Calculated properties

Within r2SCAN meta-GGA, neutral interstitial lithium in AmOCl (space group P4/nmm) (supercell of 24 atoms) is found to have a net spin moment of the cell of 49 μB and a largest spin moment on one atom of 6.131 μB.
Within r2SCAN meta-GGA, indium on the iron site in rhombohedral BiFeO₃ (1 out of 8) is found to have a net spin moment of the cell of 5 μB and a largest spin moment on one atom of 3.915 μB.
Within r2SCAN meta-GGA, zinc on the manganese site in Sr₃MnN₃ (space group Cmcm) (1 out of 4) is found to have a net spin moment of the cell of 2.998 μB and a largest spin moment on one atom of 1.671 μB.
Within r2SCAN meta-GGA, a neutral copper monovacancy in CuTi₂O₅ (space group C2/c) (supercell of 32 atoms) is found to have a net spin moment of the cell of 1 μB and a largest spin moment on one atom of 0.912 μB.
Within SCAN+rVV10, silver on the zinc site (site 3 of 5) in MgZn₅O₆ (space group Pm) (1 out of 10) is found to have a net spin moment of the cell of 1 μB and a largest spin moment on one atom of 0.307 μB.
Within r²SCAN+D3(BJ)-ATM, rubidium on the strontium site in SrIn₂SnO₆ (space group R3) (1 out of 4) is found to have a net spin moment of the cell of 1 μB and a largest spin moment on one atom of 0.166 μB.
A neutral phosphorus monovacancy (site 2 of 2) in Ga₂Al₂P₃Sb (space group Amm2) (supercell of 32 atoms) was studied in BLYP+D3(BJ) (remark: doubtful), where its net spin moment of the cell equals 0.160 μB and its largest spin moment on one atom equals 0.028 μB.
Mercury on the thallium site in RbTlI₂ (space group R3m) (1 out of 7) was studied in EV93, where its net spin moment of the cell equals 0.998 μB and its largest spin moment on one atom equals 0.358 μB.
Within r²SCAN+rVV10, Cd substituting for Li (site 1 of 2) in Li2MgMnF6 (space group R3) (1 in 8) is found to have a net spin moment of the cell of 21 μB and a largest spin moment on one atom of 4.395 μB.
Nickel on the copper site in Pt₇Cu (space group Fm3̄m) (1 out of 4) was studied in r2SCAN meta-GGA (remark: doubtful), where its net spin moment of the cell equals 3.459 μB.
Within MGGAC, neutral interstitial hydrogen in ζ-V₂O₅ (supercell of 42 atoms) is found to have a net spin moment of the cell of 0.962 μB and a largest spin moment on one atom of 0.845 μB.
A neutral As interstitial in InGa3Al2As6 (space group P1) (24-atom cell) was studied in rSCAN (remark: doubtful), where its net spin moment of the cell equals 0.107 μB and its largest spin moment on one atom equals 0.017 μB.
Within SOGGA, Si substituting for Sb (next to 4 Ga) in InGaPSb (space group P-4m2) (1 in 8) (remark: doubtful) is found to have a net spin moment of the cell of 0.183 μB and a largest spin moment on one atom of 0.017 μB.
Erbium on the bismuth site (site 2 of 2) in GeBi₄Te₇ (space group P3̄m1) (1 out of 12) was studied in mBEEF (remark: doubtful), where its net spin moment of the cell equals 2.856 μB and its largest spin moment on one atom equals 2.611 μB.
Within r2SCAN meta-GGA, phosphorus on the oxygen site (site 1 of 3) in LaMoO₄F (space group C2/m) (1 out of 16) is found to have a net spin moment of the cell of 1 μB and a largest spin moment on one atom of 0.363 μB.
Within AM05, silver on the niobium site in lithium niobite (LiNbO₂) (1 out of 8) (remark: doubtful: the moment doesn't fit the electron count, so bands are partly filled on this k-mesh) is found to have a net spin moment of the cell of 0.863 μB and a largest spin moment on one atom of 0.158 μB.
A neutral Ge vacancy (site 1 of 2) in ScGe2TaO8 (space group I-4m2) (24-atom cell) was studied in DFT (PBEsol), where its net spin moment of the cell equals 4 μB.
The neutral iodine self-interstitial in SrCuO₆I (space group P312) (supercell of 27 atoms) was studied in r2SCAN meta-GGA (remark: doubtful: two programs disagree under PBEsol), where its net spin moment of the cell equals 3 μB and its largest spin moment on one atom equals 0.682 μB.
Within r²SCAN+D3(BJ), a neutral tellurium antisite on the tungsten site (next to 5 S and 1 Te) in ordered WS₁.₅Te₀.₅ (space group P2/m) (supercell of 24 atoms) (remark: doubtful: the moment doesn't fit the electron count, so bands are partly filled on this k-mesh) is found to have a net spin moment of the cell of 0.591 μB and a largest spin moment on one atom of 0.187 μB.
Within AM05, the neutral phosphorus self-interstitial in CsCaP (space group P4/nmm) (supercell of 48 atoms) is found to have a net spin moment of the cell of 1 μB and a largest spin moment on one atom of 0.328 μB.
Within DFT (PBEsol), Fe substituting for Mn in KMnF3 (space group Pnma) (1 in 8) (remark: not the ground state) is found to have a net spin moment of the cell of 39 μB and a largest spin moment on one atom of 4.344 μB.
Si substituting for P (site 2 of 2) in GaAl6P4As3 (space group Imm2) (1 in 8) was studied in PBE0-1/3 (remark: doubtful), where its net spin moment of the cell equals 0.500 μB and its largest spin moment on one atom equals 0.113 μB.
Within vdW-DF2, Se substituting for B in Mg3BN3 (space group P63/mmc) (12.5% Se) is found to have a net spin moment of the cell of 1 μB and a largest spin moment on one atom of 0.226 μB.
Zinc on the iron site in La₂FeAlO₆ (space group I4/m) (1 out of 4) was studied in AM05 (remark: not the ground state), where its net spin moment of the cell equals 13.99 μB and its largest spin moment on one atom equals 3.933 μB.
The neutral nitrogen self-interstitial in Zr₂N₂O (space group I4/mmm) (supercell of 25 atoms) was studied in r2SCAN meta-GGA, where its net spin moment of the cell equals 1 μB and its largest spin moment on one atom equals 0.358 μB.
A neutral scandium monovacancy in Li₂ScMnSe₄ (space group P2/m) (supercell of 32 atoms) was studied in HSE12s, where its net spin moment of the cell equals 13 μB and its largest spin moment on one atom equals 4.298 μB.
Within DFT (PBEsol), niobium on the gadolinium site in M-type GdTaO₄ (1 out of 4) (remark: doubtful) is found to have a net spin moment of the cell of 22.88 μB and a largest spin moment on one atom of 6.860 μB.
Within AM05, a neutral Mg vacancy (site 2 of 2) in Mg3Cd4ZnO8 (space group Pmm2) (32-atom cell) (remark: doubtful: the moment doesn't fit the electron count, so bands are partly filled on this k-mesh) is found to have a net spin moment of the cell of 1.733 μB and a largest spin moment on one atom of 0.219 μB.
Within DFT (PBEsol), a neutral aluminum monovacancy (6-fold site) in Al₂O₃ (space group P6₃/mmc) (supercell of 40 atoms) is found to have a net spin moment of the cell of 2.973 μB and a largest spin moment on one atom of 0.396 μB.
A neutral iodine monovacancy in TiClI₂ (space group Cmcm) (supercell of 32 atoms) was studied in vdW-DF2 (remark: doubtful: the moment doesn't fit the electron count, so bands are partly filled on this k-mesh), where its net spin moment of the cell equals 3.405 μB and its largest spin moment on one atom equals 0.675 μB.
Within vdW-DF-cx, gold on the silicon site in Zn₂SiO₄-II (1 out of 4) is found to have a net spin moment of the cell of 1 μB and a largest spin moment on one atom of 0.269 μB.
Bismuth on the selenium site in a sheet of MgPSe₃ (1 out of 24) was studied in SCAN+rVV10, where its net spin moment of the cell equals 1 μB and its largest spin moment on one atom equals 0.341 μB.